NiVAlO4 (Imma) by PBE+U => magnetic moment per atom 0.00 μ_B/atom